* BaSrPt2O6 [P-6m2], at 5 GPa: r2SCAN change in volume -4.959 %
* TaMo3 [Pm-3n, cubic]: PBEsol volume 16 Å³ per atom
* AuSn2 [Fm-3m, cubic], fixed AuGa2 cell: PBEsol (remark: doubtful) mean Fermi velocity 10.85 10⁵ m/s
* L11 NiCu [R-3m]: PBE energy of formation 0.0 eV per atom
* SnGe3Si2N8 [Pm, monoclinic], uniaxial strain ∥ [100]: +0.8%: PBEsol (remark: doubtful) hole mass (harmonic mean over directions) 1.694 m_e
* Ca2MgPbGe2 [I-4, tetragonal]: r2SCAN+SOC (remark: doubtful: it includes the strain energy of another functional's geometry) energy of formation -0.3 eV per atom
* Fe2CoNiB2 [Cm, monoclinic]: SevenNet-0 (machine-learned potential) bulk modulus 201 GPa
* SnSi4C5 [I-4]: SevenNet-l3i5 (machine-learned potential) shear modulus (Hill average) 123.0 GPa, Young's modulus (Hill average) 303.6 GPa, elastic constant C11 321.5 GPa, elastic constant C12 104.6 GPa, elastic constant C13 143.0 GPa, elastic constant C33 287.4 GPa